AgCuPd6Fe2 (space group Cm, no. 8) | PBEsol+SOC | theoretical band gap 0.0 eV
CuSr (space group P63/mmc, no. 194) | PET-OMAD-S (machine-learned potential) | compression modulus 24 GPa
Zn3N2 (zinc nitride) (space group R-3c, no. 167) | TM | average DOS within approximately ±0.2 eV of the Fermi level 0.050 states/eV per atom
C2H4N2Se2 (space group P21/c, no. 14), 2 GPa | rVV10 (remark: doubtful) | conduction-band effective mass 1.40 m0
AlFe14Mn (space group Cmmm, no. 65) | r²SCAN (remark: doubtful: it includes the strain energy of another functional's geometry) | formation energy from the elements 0.0 eV atom⁻¹
ordered SnS1.5Te0.5 (space group P3m1, no. 156) | rVV10 | second-order elastic constant C33 32.48 GPa | second-order elastic constant C44 7.50 GPa | ν_VRH 0.310
Ga3Se2S (space group P3m1, no. 156), +0.75% isotropic strain within the (0001) plane | rev-vdW-DF2 | conduction-band effective mass 0.13 m0
Ti2MnF9 (space group P-3m1) | CHGNet 0.3.0 (machine-learned potential) | average volume per atom 16 Å³/atom